Simulation summary

* Ba2Zn2AsSbF2 in P4mm: DFT-LDA cell volume per atom 21.2 Å^3/atom
* Zn5S2Se3 in Imm2, -1.2% uniaxial strain along [010]: DFT (r2SCAN) softest optical mode frequency at q = 0 (negative if unstable) 55.11 cm^-1, one-third of the trace of the high-frequency dielectric tensor 6.011, isotropically averaged refractive index n(λ → ∞) 2.452
* HfRh2Pd in P4/mmm: PET-OMAD-S (machine-learned potential) C44 135.9 GPa, Voigt-Reuss-Hill Poisson ratio ν_VRH 0.291, longitudinal sound velocity vl (polycrystalline) 5.151 km s⁻¹, transverse sound velocity vt of the polycrystalline aggregate 2.799 km s⁻¹, Debye temperature (elastic) 377.6 K
* cubic CaPdCu4 in F-43m, keeping the CaPdAg4 lattice: DFT (PBEsol) softest optical mode frequency at q = 0 (negative if unstable) -53.48 cm^-1